DFT results

ZnO/Mg0.0625Cd0.25Zn0.6875O on ZnO(10−10) | HSE06 + spin-orbit coupling (remark: this method failed a lab check: barrier for holes) | ΔE_v (ZnO relative to Mg0.0625Cd0.25Zn0.6875O): -0.0615 eV
junction between AlxGa1−xN (x = 0.125) and AlxGa1−xN (x = 0.5), pseudomorphic on Al0.4375Ga0.5625N(0001) | HSE06 + spin-orbit coupling (remark: this method failed a lab check: barrier for holes) | ΔE_v (Al0.125Ga0.875N relative to Al0.5Ga0.5N): 0.318 eV
junction between KxAg1−xTaO3 (x = 0.5) and LaScO3, pseudomorphic on PbSnO3(001) | a dielectric-dependent hybrid + spin-orbit coupling | ΔE_v (K0.5Ag0.5TaO3 relative to LaScO3): 0.311 eV | calculated bandgap of K0.5Ag0.5TaO3: 3.51 eV | calculated bandgap of LaScO3: 6.15 eV